electron-induced heterolytic cleavage SiCl2(OH)2 → SiCl(OH)2⁺ + Cl⁻ in the gas phase by PBE0-D3(BJ)//ωB97X-D3(BJ) (remark: not checked against measurements) -> thermochemical threshold energy at 0 K 8.53 eV
gas-phase reaction CH3CH(CH3)NH2 → CH3CHCH2 + NH3 by RPBE//PBE0-D3(BJ) (remark: the same calculation in ωB97M-V missed its lab check on main-group barriers) -> activation enthalpy at 298 K (one step) 261.1 kJ/mol
SiI3OC(CH3)(CHC(CH3)(O))(a) → SiI2OC(CH3)(CHC(CH3)(O))(a) + I(a) on CoSi2 (111) with Si termination by RPBE//rev-vdW-DF2 (remark: not checked against measurements; a lower, chelated state may have been missed) -> reaction energy (each species adsorbed separately) -1.31 eV
W in #229, I–vacancy complex by PBEsol on rescaled r2SCAN geometries (remark: not checked against measurements; the small cell strains the interstitial, raising its energy) -> log10 of the vacancies per host atom needed to trap half of the I (100 °C) -173.4, log10 of the vacancies per host atom needed to trap half of the I (400 °C) -95.9, log10 of the vacancies per host atom needed to trap half of the I (800 °C) -60.0
CHC(O)CHCO adsorbed on Ru(10-11) by rev-vdW-DF2 -> shortest bond from adsorbate C to surface Ru 2.02 Å, shortest bond from adsorbate O to surface Ru 2.11 Å, longest C-H bond length within the adsorbate 1.11 Å, longest C-C bond length within the adsorbate 1.49 Å, longest C-O bond length within the adsorbate 1.35 Å
gas-phase reaction Al(CH3CH(CH3)O)(CH3)2 + Si(OH)(OSiH3)3 → Al(OSi(OSiH3)3)(CH3CH(CH3)O)(CH3) + CH4, second reactant: a molecular model of a lone silanol; surface modeled: silica by r2SCAN-D4//ωB97X-D3(BJ) (remark: not checked against measurements) -> activation enthalpy at 298 K (from separated reactants, singlet path) -54.5 kJ/mol
W_Mo defect in a free-standing 2H-MoTe2 monolayer by r2SCAN+rVV10 -> most stable charge with Fermi level in mid gap 0.00 e
bare Mo(110), ordered monolayer of the amine C4H11N (R-NH2 → RNH2*, R = butyl), 4.77 molecules per nm², 1 per cell by rev-vdW-DF2 (remark: not checked against measurements) -> reaction energy per molecule (from the uncoated surface and the gas, negative if favourable) -1.30 eV, reaction energy per area (from the uncoated surface and the gas, negative if favourable) -6.2 eV/nm², work function of the uncoated surface 4.83 eV
gas-phase dissociative electron attachment e⁻ + SiH(OEt) → Si(OEt) + H⁻ by PBE0-D3(BJ)//ωB97X-D3(BJ) (remark: not checked against measurements) -> thermochemical threshold energy at 0 K 2.43 eV
2H-MoSe2 (P63/mmc) with Nb on 4.17% of the Mo sites (6.7×10²⁰ cm⁻³), bulk layered crystal, periodic array of neutral dopants, at the undoped r2SCAN+rVV10 lattice, no spin-orbit coupling by HSE06 on r2SCAN+rVV10 geometries (remark: not checked against measurements; the sampled k-points may miss some valleys) -> Fermi level below the valence band edge (undoped host with as many holes in jellium) 0.320 eV
iPr-dad adsorbed on Ni/Si-terminated NiSi(111), iPr-dad: 1,4-diisopropyl-1,4-diazabutadiene by detailed balance with unit sticking on RPBE//rev-vdW-DF2 (remark: the same calculation in rev-vdW-DF2 missed its lab check on binding energies; the surface itself rearranges) -> log10 of the desorption rate constant in s⁻¹ (200 °C) 7.7, log10 of the desorption rate constant in s⁻¹ (300 °C) 9.9, log10 of the desorption rate constant in s⁻¹ (400 °C) 11.5
gas-phase reaction SiH3(NiPr2) + H2O → SiH2(NiPr2)(OH) + H2 by PBE0-D3(BJ) -> magnitude of the transition state's imaginary frequency 1150 cm-1, O-H distance in the transition state (breaking bond) 1.124 Å, Si-H distance in the transition state (breaking bond) 1.767 Å, H-H distance in the transition state (forming bond) 1.136 Å, Si-O distance in the transition state (forming bond) 1.896 Å
AlAs (aluminum arsenide), Be on the Al site, charge -1, no free-carrier scattering, 1e20 defects/cm³ by PBEsol (partly with r2SCAN force constants) + T-matrix and Boltzmann transport (remark: the same calculation in r2SCAN missed its lab check on dopants that give free carriers) -> mean phonon-defect scattering rate from the mass change alone (0.5 THz) 0.0011 ns⁻¹, mean phonon-defect scattering rate from the mass change alone (1 THz) 0.020 ns⁻¹, mean phonon-defect scattering rate from the mass change alone (1.5 THz) 0.12 ns⁻¹, mean phonon-defect scattering rate from the mass change alone (2 THz) 0.65 ns⁻¹, mean phonon-defect scattering rate from the mass change alone (3 THz) 5.6 ns⁻¹, mean phonon-defect scattering rate from the mass change alone (4 THz) 7.3 ns⁻¹
atomic O on the β-Si3N4(0001) surface carrying 6.0 NH2 and 6.0 NH per nm², coverage 0.67 per nm² by ωB97M-V//r2SCAN+rVV10 (remark: not checked against measurements; at best metastable, as a reacted form is lower in r2SCAN+rVV10) -> adsorption energy (negative if bound) -2.23 eV, adsorption energy (against half a free O2 molecule) 0.45 eV
[Ni(C3H10N2)(H2O)4]²⁺(aq), octahedral, triplet, ligand bound by 2 amine N; ligand, in any protonation state: 1,3-diaminopropane by ωB97M-V/SMD//B3LYP-D4 with 12 explicit outer waters -> total intrinsic atomic orbital charge on the outer waters 0.41 e
HfCl4 adsorbate on a clean NiO(100) substrate, coverage 0.73 per nm², intact by r2SCAN+rVV10 (remark: not checked against measurements; no Hubbard U) -> adsorption energy (negative if bound) -2.96 eV